1. body-centered cubic V, under uniaxial strain of -1.5% in the [111] direction: DFT-PBEsol (remark: doubtful: the average over energy may be far from the value at the Fermi level itself, and can even change the other way) DOS within ~0.2 eV of EF 1.727 states/eV per atom
2. AgAlSn (space group F-43m), on the lattice of PtAlSn: DFT-PBEsol DOS within ~0.2 eV of EF 0.285 states/eV per atom, Fermi velocity averaged over the Fermi surface 10.84 10⁵ m/s, Drude plasma energy ħω_p averaged over directions 6.825 eV, direction-averaged ρλ 12.02 10⁻¹⁶ Ω m²
3. Ba2Pt2SnSbGe4 (space group Amm2): mTASK DOS within ~0.2 eV of EF 0.312 states/eV per atom
4. La3AuZn2 (space group P4/mmm): HSE12 DOS within ~0.2 eV of EF 0.615 states/eV per atom